Calculated properties

1. rock salt MnO: r2SCAN shear modulus 62 GPa, Young's modulus 165 GPa [observed: shear modulus = 68.3 GPa (manganosite, 298 K), Young's modulus = 173 GPa (cubic, 293 K, polycrystal average from single-crystal data)]
2. Mn3CuPo4 in P4/nmm, #129: r2SCAN density 7.17 g/cm³, energy above competing phases 49 meV/atom, cohesive energy 3.02 eV/atom, states at Fermi level 0.22 per eV per atom
3. In2Ge3Sb2 in Pm: r2SCAN+rVV10 energy of formation -0.06 eV per atom
4. SiB2O5 in Pbam, #55: r2SCAN shear modulus 190 GPa, Young's modulus 463 GPa
5. Ba2P in I4/mmm: r2SCAN+rVV10 density 4.48 g/cm³, cohesive energy 3.70 eV/atom, states at Fermi level 0.395 per eV per atom
6. SbAsSe3 in P31: r2SCAN+rVV10 exfoliation energy 17.5 meV/Å², depth of a free layer's highest filled level below the vacuum's 5.79 eV, net moment of a free layer 0 μB per nm², calculated excess of a free layer's least direct gap over its band gap 0.00 eV, calculated excess of a free layer's band gap over the crystal's 1.74 eV
7. PtAl4Ge5 in P-4m2, #115: r2SCAN net moment 0.00 μB per atom
8. TiNbMnNi in F-43m, #216: r2SCAN volume 13.8 Å³ per atom
9. Fe2OCl4 in C2/m, #12: r2SCAN+U+rVV10 bulk modulus 24 GPa
10. LaAuGe in P6_3mc, #186: r2SCAN energy given off on taking up N2 1.08 eV per molecule, mass that the first step takes up as N2 2.2 %
11. CaAl2SiC3 in Pnma: diffusion Monte Carlo on cohesion (with LDA's fixed nodes) cohesive energy by diffusion Monte Carlo 5.36 eV per atom
12. MAX-phase Mn2GaC, j: 0.55, double counting: fixed, bands: r2scan, kelvin: 600: r2SCAN+DMFT at 600 K with J = 0.55 eV and a fixed double counting magnetic ions' share of the states at the poorer edge of the gap by DMFT, taken as 0 if there is no gap or a wide band sets it 0.00 %
13. BaMnO2 in Pna2_1, #33: r2SCAN largest atomic moment 3.75 μB, magnetisation 0.00 T, lead of parallel spins over the best other order -129 meV per magnetic atom
14. CdI2-type SiS2 in P-3m1: vdW-DF-cx calculated band gap of a free layer 1.39 eV
15. ZnAlGeN3 in Pna2_1, #33: r2SCAN density 5.18 g/cm³, energy above competing phases 6 meV/atom, cohesive energy 4.65 eV/atom
16. FeCoGe4 in P4/nbm, #125, double counting: fixed, kelvin: 600: r2SCAN+DMFT at 600 K with a fixed double counting magnetic ions' share of the states at the poorer edge of the gap by DMFT, taken as 0 if there is no gap or a wide band sets it 0.00 %